Simulation summary

With WC, we obtain for orthorhombic Pd$_{3}$V (Fmmm) a density of states within about 0.4 eV of the Fermi level of 0.838 states/eV per atom and a largest spin moment on one atom of 0.837 μB.
With r2SCAN, we obtain for rhombohedral CdGd$_{3}$O (R$\bar{3}$m) (under uniaxial strain of -1% in the [0001] direction) a density of states within about 0.4 eV of the Fermi level of 0.647 states/eV per atom, a largest spin moment on one atom of 7.105 μB, an energy relative to the unstrained cell of 0.788 meV/atom and a uniaxial stress, positive in tension of -1.128 GPa.
Calculations on tetragonal Co$_{8}$Sn (I4/mmm) (NSP calculation) with MGGAC yield a density of states within about 0.4 eV of the Fermi level of 1.869 states/eV per atom.
With PBEsol, we obtain for Ba2GaTe4 (P21/m) a density of states within about 0.4 eV of the Fermi level of 0.085 states/eV per atom.
Calculations on Ag4In3Sn3 (P2/c) with HISS yield a density of states within about 0.4 eV of the Fermi level of 0.322 states/eV per atom.
Calculations on orthorhombic AsCa$_{4}$La$_{4}$Sb$_{3}$ (Amm2) (in the unit cell of Ba$_{4}$La$_{4}$Sb$_{3}$As) with r2SCAN yield a density of states within about 0.4 eV of the Fermi level of 0.773 states/eV per atom.
Calculations on tetragonal BaC$_{6}$Ta$_{4}$ (P4/mmm) (+2% strain along the [110] axis, no transverse cell relaxation) with LDA yield a density of states within about 0.4 eV of the Fermi level of 0.536 states/eV per atom.
With OFR2, we obtain for monoclinic As$_{2}$Sb$_{2}$Te$_{3}$ (Pm) a density of states within about 0.4 eV of the Fermi level of 0.174 states/eV per atom.